{"formula": "WO3 (amorphous)", "case": "reaction W-O + HCl → W-Cl + H-O of one molecule with one W-O bond, before the reactant molecule is introduced, at a 1.81 Å bond chosen as representative, target W bound to 4 O, leaving-group O shared by 2 W with a bridging angle of 124°", "xc": "r2SCAN+rVV10", "remark": "a learned potential made the glass; its cells are open ones, with large voids", "partial charge of the attacked tungsten from Bader analysis [e]": 2.90, "net Bader charge on the departing O [e]": -1.08}